formula, space group, theory, result, experiment
nordenskiöldine (B₂CaO₆Sn), -, DD-r2SCANH with spin-orbit coupling, theoretical bandgap 7.79 eV, -
Ge₆Nb₇Ti₃, P6̄2m, DFT-r2SCAN, cell volume per atom 16.8 Å³/atom, -
Si_(1−x)Ge_x (x = 39%) doped with 10^19.33 cm⁻³ Ga and grown at 450 °C, -, VASP (PBEsol), decimal logarithm of the hole number density per cubic centimetre 19.33; log10 dopant solubility [cm^-3] 19.74; dopant chemical potential relative to saturation -0.0895 eV, -
LiN₄Ta₃, Pm3̄m, DFT-r2SCAN, formation enthalpy -1.22 eV/atom, -
BeN₂W, P6₃mc, DFT-r2SCAN, incompressibility 307 GPa, -
NpRh2Ge2, I4/mmm, DFT-r2SCAN, crystal density 10.91 g/cm³; E_compound − E_competing phases -68 meV/atom; cohesive energy 5.43 eV/atom; total DOS at the Fermi energy 0.45 per eV per atom, -
4-fold vacancy next to a single Sn atom in polar HfO₂ (Δμ(O) = −3.9 eV), -, DFT-HSE06, trap depth of the first electron 2.87 eV; optical depth of the first trapped electron 4.48 eV; effective correlation energy U -0.510 eV, -
GaMgS₄Tl, I4̄, DFT-HSE06, theoretical bandgap 2.64 eV, -
K2ThF6, P-62m, DFT-r2SCAN, crystal density 4.95 g/cm³; E_compound − E_competing phases -28 meV/atom; cohesive energy 5.31 eV/atom, "density 4910 kg/m³, or 4.91 g/cm³ (hexagonal)"
PbLu3V4O16, I-4, "G0W0 from r2SCAN, before the exciton", theoretical G0W0 band gap without excitonic effects 2.05 eV, -
Ga₂₂Li₇Mg₄Rh₁₁, C2/m, BEEF-vdW, net magnetic moment μ 0.00 Bohr magnetons per atom, -
K3VO4·3H2O, R3, DFT-r2SCAN, crystal density 2.03 g/cm³; E_compound − E_competing phases 40 meV/atom; cohesive energy 4.07 eV/atom, -